Computed values

1. 3-layer stack of InSe in AbbA BccB CbbC stacking, sites lettered from the bottom, anions in capitals: LDA (remark: not checked against measurements; the LDA lacks long-range dispersion) interlayer binding energy (per interface) 10.05 meV/Å²
2. the reaction W(cyclo[CCHCHCHCHCH])* → W* + cyclo[CCHCHCHCHCH]* on Si-terminated tetragonal WSi2(112): harmonic transition-state theory on rev-vdW-DF2 (remark: this method missed its lab check on barriers; only an estimate, as no saddle converged) log10 of the forward rate constant in s⁻¹ (200 °C) -7.2, log10 of the forward rate constant in s⁻¹ (300 °C) -3.5, log10 of the forward rate constant in s⁻¹ (400 °C) -0.9, log10 of the backward rate constant in s⁻¹ (300 °C, per site at unit coverages) 10.3
3. amorphous InGaZnO4 cooled from the melt at 270 K/ps, O atom (bonded to 2 In and 1 Zn; 3.91 Å from the defect) at interstitial H (charge -1; as a hydroxyl; nearest metals Zn at 2.4 Å, Zn at 2.5 Å, In at 2.7 Å, In at 2.8 Å and Ga at 3.2 Å): r²SCAN (remark: not checked against measurements; a learned potential made the glass; metals trap two of the electrons, and in HSE06 such forms are almost never as stable as charge +1; without the cell's charged background, about 0.2 eV higher per unit of positive charge; with the core hole its sign may differ) initial-state O 1s binding-energy shift (relative to its element's mean in the defect-free film) -0.23 eV, initial-state O 1s binding-energy shift (relative to the same atom without the defect) -0.04 eV
4. amorphous InGaZnO_x (In/Ga/Zn molar ratio 1/2/1), O atom (bonded to 1 In and 2 Ga at 1.86 to 2.20 Å), defect-free, quenched sample 2: r²SCAN (remark: such values missed their lab check; a learned potential made the glass) quadrupole coupling C_Q of ¹⁷O 5.87 MHz, field-gradient asymmetry η 0.46
5. amorphous Al2O3 surface with an F coverage of 7.2 nm⁻², reaction Al(C2H5)2* + F* → Al vacancy + AlF(C2H5)2(g) at a top Al atom (originally bonded to 2 O and 2 F), 1.11 nm² cell: rev-vdW-DF2//r2SCAN+rVV10 (remark: not checked against measurements; a state may be metastable; one patch of a glass that a learned potential made; the surface is metastable, as it has a lower form) desorption energy of the etch product 2.43 eV
6. wurtzite ZnO (space group P63mc), vacancy of Zn next to interstitial H, charge 0, spin 1/2, about C1 symmetry, nucleus: O with 3 Zn at 1.90 to 1.91 Å, 3.46 Å from the atom with the most spin, mean of 2 alike: r2SCAN on HSE06 geometries quadrupole coupling eQVzz/h of ¹⁷O 2.71 MHz, net spin on the atom (in its Voronoi cell) 0.046 electrons
7. cubic CaF2, Ni at an interstitial site (Ni_i): HSE (remark: a lower state may be missing; this method missed its lab check on levels) emission width at 300 K (electron capture at charge +2) 0.88 eV
8. gaseous InS⁺, triplet, cation of: indium monosulfide: PBE0-D3(BJ)//ωB97X-D3(BJ) (remark: the singlet is spin-contaminated, so the true gap is probably about twice this) electronic energy of the singlet relative to the triplet 0.37 eV